Simulation summary

We ran r2SCAN molecular dynamics on the recoil ejection of AlCl from the surface of initially clean Al(111) with 14.5 Cl atoms added per nm² (kick along the outward normal to the group fragment of 1 Al and 1 Cl as a whole with ligands that it shared with its neighbours, which has 8 Al-Al and 1 Cl-Al bonds to the surface and whose Al lies 5.68 Å below the highest atom, 0.83 nm² cell at 0 K, one trajectory after a recoil of 11.31 eV, the departing fragment being the kicked atoms with any ligands that hung on them, less any that have broken away) and found that its upward displacement of the departing fragment at t = 8.97 fs is 0.53 Å, its upward displacement of the departing fragment at t = 18.46 fs is 1.05 Å, its upward displacement of the departing fragment at t = 28.52 fs is 1.55 Å, its upward displacement of the departing fragment at t = 41.18 fs is 2.04 Å, its upward displacement of the departing fragment at t = 59.81 fs is 2.55 Å and its upward displacement of the departing fragment at t = 83.73 fs is 3.05 Å.

We ran r2SCAN molecular dynamics on the recoil ejection of SiF(OH) from the surface of reconstructed OH-terminated amorphous SiO2 after addition of HF at 0.7 per nm² (SiF(OH) launched outward along the surface normal with 15.68 eV, all its atoms at one velocity, 2 Si-O surface bonds, Si 2.58 Å below the highest atom, 1.45 nm² cell at 0 K, single run, the outgoing fragment being the kicked atoms with any ligands still hanging on, minus any that broke away) (remark: a learned potential made the glass) and found that its upward displacement of the departing fragment at t = 7.88 fs is 0.52 Å, its upward displacement of the departing fragment at t = 17.37 fs is 1.06 Å, its upward displacement of the departing fragment at t = 29.22 fs is 1.55 Å, its upward displacement of the departing fragment at t = 46.73 fs is 2.00 Å, its upward displacement of the departing fragment at t = 75.65 fs is 2.51 Å and its upward displacement of the departing fragment at t = 110.39 fs is 3.01 Å.

When the recoil ejection of HfF from the surface of F-substituted a-HfO2 that started with 6.7 OH per nm², with 0.8 F per nm² replacing OH (HfF launched outward along the surface normal with 15.4 eV, all its atoms at one velocity, 6 Hf-O surface bonds, Hf 1.67 Å below the highest atom, 1.19 nm² cell at 0 K, single run, the outgoing fragment being the kicked atoms with any ligands still hanging on, minus any that broke away) is calculated with r2SCAN molecular dynamics (remark: may be off, as the trajectory didn't conserve energy well; a learned potential made the glass), the upward displacement of the departing fragment at t = 13.3 fs is 0.50 Å, the upward displacement of the departing fragment at t = 28.3 fs is 1.02 Å, the upward displacement of the departing fragment at t = 44.8 fs is 1.52 Å, the upward displacement of the departing fragment at t = 64.3 fs is 2.04 Å, the upward displacement of the departing fragment at t = 82.3 fs is 2.51 Å and the upward displacement of the departing fragment at t = 107.8 fs is 3.02 Å.

When the recoil ejection of SiHCl2 from the surface of H-passivated Si(110) (initially one H per top-layer Si) with HCl added at a coverage of 2.4 nm⁻² (kick along the outward normal to the group SiHCl2 as a whole, which has 1 Si-Si bond to the surface and whose Si lies 1.19 Å below the highest atom, 1.25 nm² cell at 0 K, one trajectory after a recoil of 6.352 eV, the departing fragment being the kicked atoms with any ligands that hung on them, less any that have broken away) is calculated with r2SCAN molecular dynamics, the upward displacement of the departing fragment at t = 16.19 fs is 0.55 Å, the upward displacement of the departing fragment at t = 31.59 fs is 1.04 Å, the upward displacement of the departing fragment at t = 49.19 fs is 1.53 Å, the upward displacement of the departing fragment at t = 68.99 fs is 2.01 Å, the upward displacement of the departing fragment at t = 93.19 fs is 2.54 Å and the upward displacement of the departing fragment at t = 117.39 fs is 3.03 Å.